Compound, Symmetry, Theory, Result
C10H9NO4, P-1, r2SCAN+rVV10 shifted to the HSE06 gap, "refractive index at 589 nm for light polarized at 17° to a 1.57; refractive index at 589 nm at 41° to the c axis 1.92; n (λ = 589 nm, E at 49° to b) 2.41"
Sr3MgBr8, C222, r2SCAN+rVV10, average QTAIM atomic volume of Sr 19.5 Å3; average QTAIM atomic volume of Mg 6.1 Å3; average QTAIM atomic volume of Br 44.2 Å3